[MACE-MPA-0 (machine-learned potential)] NaFeP (P4/nmm), at 4.5 GPa: volume per atom = 15.0 Å³/atom
[GGA-PBEsol] ordered Hf0.5Zr0.5In3 (P4/nmm, tetragonal): volume per atom = 21.6 Å³/atom
[vdW-DF2] W2ReS4Se2 (Cm), at 2 GPa: volume per atom = 20.4 Å³/atom
[HSE] LaZr2Si (Cmcm): volume per atom = 25.1 Å³/atom
[SevenNet-0 (machine-learned potential)] ZrSiC2 (R3m, rhombohedral): volume per atom = 13.4 Å³/atom
[r²SCAN] Co2Pd4Ni3 (C2/m, monoclinic): volume per atom = 12.9 Å³/atom
[GAM] TiZr2C2 (Immm, orthorhombic): volume per atom = 14.3 Å³/atom
[mBEEF] La6C2InSb (Fm-3m, cubic): volume per atom = 27.9 Å³/atom
[PET-OMat-S (machine-learned potential)] Pb5CdSn2Se8 (Cm, monoclinic): volume per atom = 28.7 Å³/atom
[r²SCAN] SrLa2Cu3Ag3 (P-62m, hexagonal), -0.8% [11-20] uniaxial strain: volume per atom = 23.3 Å³/atom
[PET-MAD-S 1.6 (machine-learned potential)] WSe3O12 (C2), -2% uniaxial strain along [001]: volume per atom = 9.5 Å³/atom
[HSE] Li2ZnBr2I2 (P1, triclinic), +2% [010] uniaxial strain: volume per atom = 32.1 Å³/atom